A surface Hf atom (bonded to 5 O; 0.9 Å below the surface's top heavy atom; one of 4 alike) of bare, unpassivated (001) surface of the monoclinic polymorph of HfO2 was studied in PBEsol ΔSCF on r2SCAN+rVV10 geometries (remark: its lab check passed, but had no case like this; the surface is metastable, as it has a lower form; less sure for a transition metal in a compound), where its core-level Hf 4f7/2 binding-energy shift (relative to the substrate's own line) equals 0.06 eV.